Computed values

ZnNi3Ca2Ge4 [P-4m2]
functional: r²SCAN
nearest neighbours (Ni–Ge): 2.36 Å
nearest neighbours (Zn–Ge): 2.48 Å
nearest neighbours (Ca–Ge): 3.10 Å

V6Cr5Fe [Immm]
functional: r²SCAN
nearest neighbours (V–Cr): 2.53 Å
nearest neighbours (V–Fe): 2.54 Å

Ce2LiHO3 [Immm]
functional: r²SCAN
nearest neighbours (Li–H): 1.75 Å
nearest neighbours (Li–O): 1.87 Å
nearest neighbours (Ce–O): 2.37 Å

GaHf [Pbcm]
functional: r²SCAN
nearest neighbours (Ga–Ga): 2.61 Å
nearest neighbours (Hf–Ga): 2.69 Å